[DFT (r2SCAN)] Heusler Ru2MnSi (space group Fm-3m): electrons per atom (filled shells, Ru 4d) = 7.5, band centre from the Fermi level (filled shells, Ru 4d) = -3.06 eV, electrons per atom (filled shells, Mn 3d) = 5.6, band centre from the Fermi level (filled shells, Mn 3d) = -3.00 eV, electrons per atom (filled shells, Si 3p) = 2.8, band centre from the Fermi level (filled shells, Si 3p) = -4.76 eV